DFT results

compound, symmetry, case, method, calculated smallest direct gap [eV]
Hg3STe2, I-4m2, "(100) surface, 8.9 Å film", r2SCAN, 0.647
(010)-oriented SrSnS2 surface, P21/m, 6.2 Å film, GW (G0W0 from r2SCAN), 2.271